First-principles data

formula & space group & system & theory & d(Si–O) of the most stretched bond at tensile strain ε = 0% [Å] & d(Si–O) of the most stretched bond at tensile strain ε = 1% [Å] & d(Si–O) of the most stretched bond at tensile strain ε = 2.5% [Å] & d(Si–O) of the most stretched bond at tensile strain ε = 5% [Å] & d(Si–O) of the most stretched bond at tensile strain ε = 7.5% [Å] & d(Si–O) of the most stretched bond at tensile strain ε = 10% [Å] \\
\hline
tetragonal SiO$_2$ (silicon(IV) oxide) & P4$_2$/mnm & rutile-type, tension parallel to [100] (other stress components fully relaxed) & r2SCAN & 1.813 & 1.821 & 1.834 & 1.862 & 1.893 & 1.930 \\